Calculated properties

Task: estimate the optB88-vdW//r2SCAN+rVV10 result for the reaction Ru(tmm)(CO)3 → Ru(tmm)(CO)3* (between the inhibitors; Ru(tmm)(CO)3 = tricarbonyl(trimethylenemethane)ruthenium) at a full inhibitor layer of FC6H4NH2 (bound by FC6H4NH2 → C6H5NF* + ½ H2; 2.5 per nm²), less one molecule per cell, on clean Ru(0001) surface (A = 1.57 nm² per cell) (remark: not checked against measurements).
Answer: adsorbed-product state energy with respect to the isolated reactants -1.50 eV

Task: estimate the HSE06-D3(BJ)//r2SCAN+rVV10 result for the reaction HfCl4 → HfCl3* + Cl* at a full inhibitor layer of aniline (bound by aniline → aniline*; 0.9 per nm²) on amorphous Al2O3 with 7.2 F per nm² (1.11 nm² cell) (remark: not checked against measurements; in the adsorbed product the ligand only bridges to the surface; one patch of a glass that a learned potential made; the slab has a lower form).
Answer: adsorbed-product state energy with respect to the isolated reactants -1.45 eV